First-principles data

compound & system & functional & result \\
\hline
LuNbSe4 & sheet, +0.75% uniaxial strain in its plane, at right angles to a shortest lattice vector & DFT-PBE & N(E) within ~0.2 eV of E$_F$ 0.155 states/eV per atom; ΔE vs. the undeformed cell 0.352 meV/atom; uniaxial stress (tension positive) 0.400 N/m \\
V$_2$AlC MAX phase & +3% uniaxial strain along [0001] & revTPSS & N(E) within ~0.2 eV of E$_F$ 0.563 states/eV per atom \\